revPBE run on Ba2O9SrTi3 in No. 123 (remark: doubtful: it includes the strain energy of another functional's geometry) finished: formation energy per atom = -3.06 eV per atom
GGA-PBE run on Sr2TiRuO6 in P4/mmm, at 10 GPa finished: maximum site-projected spin moment = 0.441 Bohr magnetons